MACE-MPA-0 (machine-learned potential) run on LuAuAg in I4mm finished: G_VRH = 43.28 GPa, modulus of elasticity (Hill average) = 113.2 GPa, c11 = 128.2 GPa, c12 = 80.20 GPa, c13 = 70.02 GPa, c33 = 196.4 GPa
PET-OMat-S (machine-learned potential) run on BaLaSn2O6 in P4/mmm finished: G_VRH = 65.48 GPa, modulus of elasticity (Hill average) = 168.2 GPa, c11 = 239.6 GPa, c12 = 76.26 GPa, c13 = 76.90 GPa, c33 = 231.8 GPa
PET-OMat-S (machine-learned potential) run on hexagonal Cr3Nb2N5 in #187 finished: G_VRH = 162.6 GPa, modulus of elasticity (Hill average) = 407.7 GPa, c11 = 471.3 GPa, c12 = 154.2 GPa, c13 = 137.0 GPa, c33 = 720.0 GPa
PET-OMAD-S (machine-learned potential) run on PbSn5S6 in C2/m finished: G_VRH = 25.54 GPa, modulus of elasticity (Hill average) = 67.15 GPa, VRH Poisson's ratio = 0.315, polycrystalline longitudinal sound velocity = 4.059 km/s, polycrystalline shear wave velocity = 2.110 km/s, Debye temperature from elastic constants = 243.9 K
PET-OMat-S (machine-learned potential) run on rhombohedral TiMn2NiO6 in #146 finished: G_VRH = 76.24 GPa, modulus of elasticity (Hill average) = 197.9 GPa, c11 = 287.6 GPa, c12 = 125.8 GPa, c13 = 102.8 GPa, c33 = 239.6 GPa
PET-OMat-S (machine-learned potential) run on tetragonal Ni2Pt3Fe2 in #107 finished: G_VRH = 79.33 GPa, modulus of elasticity (Hill average) = 187.5 GPa, c11 = 237.4 GPa, c12 = 1.42 GPa, c13 = 63.21 GPa, c33 = 155.0 GPa
PET-OMAD-S (machine-learned potential) run on cubic CuRuSc2 in #225 finished: G_VRH = 41.95 GPa, modulus of elasticity (Hill average) = 112.6 GPa, c11 = 157.6 GPa, c12 = 99.00 GPa, c44 = 53.35 GPa, VRH Poisson's ratio = 0.342
PET-MAD-S 1.6 (machine-learned potential) run on orthorhombic ordered Sn0.5Ge0.5 in #51 finished: G_VRH = 25.16 GPa, modulus of elasticity (Hill average) = 64.37 GPa, VRH Poisson's ratio = 0.279, Vickers hardness HV from an empirical formula = 3.799 GPa, polycrystalline longitudinal sound velocity = 3.879 km/s, polycrystalline shear wave velocity = 2.147 km/s
PET-OMat-S (machine-learned potential) run on tetragonal ordered PtGe0.5Si0.5 in #129 finished: G_VRH = 45.33 GPa, modulus of elasticity (Hill average) = 123.8 GPa, c11 = 167.1 GPa, c12 = 136.0 GPa, c13 = 122.2 GPa, c33 = 325.6 GPa
HSE06 hybrid DFT run on trigonal InPd6Y2 in #164 finished: G_VRH = 20.74 GPa, modulus of elasticity (Hill average) = 58.66 GPa, c11 = 176.6 GPa, c12 = 81.28 GPa, c13 = 95.52 GPa, c33 = 134.5 GPa
rev-vdW-DF2 run on trigonal ordered In0.5Ga0.5Te in #156 finished: G_VRH = 13.88 GPa, modulus of elasticity (Hill average) = 34.59 GPa, c11 = 55.43 GPa, c12 = 16.83 GPa, c13 = 11.21 GPa, c33 = 28.01 GPa
MACE-MPA-0 (machine-learned potential) run on Sc5Mn4Pd in P4/mmm finished: G_VRH = 34.56 GPa, modulus of elasticity (Hill average) = 87.64 GPa, c11 = 90.52 GPa, c12 = 46.44 GPa, c13 = 49.28 GPa, c33 = 95.98 GPa
DFT (PBEsol) run on trigonal TiLiRbF6 in #149 finished: G_VRH = 12.84 GPa, modulus of elasticity (Hill average) = 33.38 GPa, c11 = 50.29 GPa, c12 = 21.41 GPa, c13 = 17.54 GPa
PET-OMAD-S (machine-learned potential) run on ZnAuAlTe4 in I-4 finished: G_VRH = 5.52 GPa, modulus of elasticity (Hill average) = 15.81 GPa, c11 = 41.00 GPa, c12 = 37.76 GPa, c13 = 33.87 GPa, c33 = 56.38 GPa
PET-OMat-S (machine-learned potential) run on hexagonal Al3NiCuIrSc3 in #189 finished: G_VRH = 24.12 GPa, modulus of elasticity (Hill average) = 67.22 GPa, c11 = 128.6 GPa, c12 = 82.32 GPa, c13 = 101.0 GPa, c33 = 120.4 GPa
MACE-MPA-0 (machine-learned potential) run on tetragonal SnAg3Pd12 in #123 finished: G_VRH = 41.64 GPa, modulus of elasticity (Hill average) = 112.8 GPa, c11 = 158.5 GPa, c12 = 111.0 GPa, c13 = 115.5 GPa, c33 = 156.1 GPa
PET-MAD-S 1.6 (machine-learned potential) run on tetragonal InCdCu2Ag2Sc2 in #115 finished: G_VRH = 26.17 GPa, modulus of elasticity (Hill average) = 71.09 GPa, c11 = 139.3 GPa, c12 = 32.80 GPa, c13 = 78.07 GPa, c33 = 94.81 GPa
PET-OMat-S (machine-learned potential) run on Y3Rh2NiIn3 in P-62m finished: G_VRH = 28.04 GPa, modulus of elasticity (Hill average) = 75.96 GPa, c11 = 122.3 GPa, c12 = 71.06 GPa, c13 = 77.03 GPa, c33 = 94.89 GPa
r2SCAN meta-GGA run on rhombohedral SnRaF6 in #148 finished: G_VRH = 24.57 GPa, modulus of elasticity (Hill average) = 61.37 GPa, c11 = 82.21 GPa, c12 = 19.78 GPa, c13 = 13.97 GPa
PET-OMat-S (machine-learned potential) run on tetragonal WMo2Ge2 in #127, cell parameters taken from Ti2WGe2 finished: G_VRH = 47.68 GPa, modulus of elasticity (Hill average) = 131.4 GPa, c11 = 261.1 GPa, c12 = 170.3 GPa, c13 = 172.0 GPa, c33 = 167.8 GPa
SevenNet-0 (machine-learned potential) run on Ba5SSe4 in Immm finished: G_VRH = 20.40 GPa, modulus of elasticity (Hill average) = 52.14 GPa, VRH Poisson's ratio = 0.278, polycrystalline longitudinal sound velocity = 3.743 km/s, polycrystalline shear wave velocity = 2.076 km/s, Debye temperature from elastic constants = 207.9 K
PET-OMat-S (machine-learned potential) run on monoclinic AgKRbAs in #11 finished: G_VRH = 8.73 GPa, modulus of elasticity (Hill average) = 22.28 GPa, VRH Poisson's ratio = 0.277, polycrystalline longitudinal sound velocity = 2.701 km/s, polycrystalline shear wave velocity = 1.501 km/s, Debye temperature from elastic constants = 155.3 K
CHGNet 0.3.0 (machine-learned potential) run on orthorhombic WAs in #62 finished: G_VRH = 24.97 GPa, modulus of elasticity (Hill average) = 70.12 GPa, VRH Poisson's ratio = 0.404, polycrystalline longitudinal sound velocity = 3.466 km/s, polycrystalline shear wave velocity = 1.392 km/s, Debye temperature from elastic constants = 183.8 K
GFN1-xTB (tight binding) run on monoclinic SnGe4Si7 in #8 finished: G_VRH = 35.95 GPa, modulus of elasticity (Hill average) = 93.21 GPa, VRH Poisson's ratio = 0.296, Vickers hardness HV from an empirical formula = 5.429 GPa, polycrystalline longitudinal sound velocity = 5.903 km/s
DFT (PBEsol) run on BaTiV2O8 in P-3m1 finished: G_VRH = 33.58 GPa, modulus of elasticity (Hill average) = 87.83 GPa, c11 = 149.7 GPa, c12 = 76.71 GPa, c13 = 39.63 GPa
EAM (force field) run on Co6Cu2FeNi in Amm2 finished: G_VRH = 57.35 GPa, modulus of elasticity (Hill average) = 153.4 GPa, VRH Poisson's ratio = 0.337, polycrystalline longitudinal sound velocity = 5.173 km/s, polycrystalline shear wave velocity = 2.563 km/s, Debye temperature from elastic constants = 381.4 K
PET-MAD-S 1.6 (machine-learned potential) run on rhombohedral ordered Ba0.5Sr0.5F in #166 finished: G_VRH = 19.70 GPa, modulus of elasticity (Hill average) = 49.87 GPa, c11 = 62.25 GPa, c12 = 20.20 GPa, c13 = 20.40 GPa, c33 = 73.25 GPa
GFN1-xTB (tight binding) run on Ga4As3N in Pm-3m finished: G_VRH = 29.37 GPa, modulus of elasticity (Hill average) = 77.94 GPa, c11 = 145.1 GPa, c12 = 39.95 GPa, c44 = 19.47 GPa, VRH Poisson's ratio = 0.327
SevenNet-l3i5 (machine-learned potential) run on Fe6NO in R-3 finished: G_VRH = 72.55 GPa, modulus of elasticity (Hill average) = 204.7 GPa, c11 = 557.4 GPa, c12 = 403.4 GPa, c13 = 293.2 GPa, c33 = 432.1 GPa
SevenNet-0 (machine-learned potential) run on tetragonal Ag8Ta in #139 finished: G_VRH = 18.81 GPa, modulus of elasticity (Hill average) = 53.06 GPa, c11 = 125.6 GPa, c12 = 83.14 GPa, c13 = 91.27 GPa, c33 = 108.0 GPa
MACE-MPA-0 (machine-learned potential) run on tetragonal NbHfBa2Se6 in #123 finished: G_VRH = 22.33 GPa, modulus of elasticity (Hill average) = 59.54 GPa, c11 = 102.9 GPa, c12 = 38.95 GPa, c13 = 38.14 GPa, c33 = 99.47 GPa
MACE-MPA-0 (machine-learned potential) run on K3Na2Br5 in I4/mmm finished: G_VRH = 8.34 GPa, modulus of elasticity (Hill average) = 21.31 GPa, c11 = 26.03 GPa, c12 = 13.06 GPa, c13 = 8.11 GPa, c33 = 33.00 GPa